DFT results

FeNi2Te4 (C2/m)
functional: PET-OMat-S (machine-learned potential)
lowest zone-center optical phonon frequency (negative if imaginary): 55.96 1/cm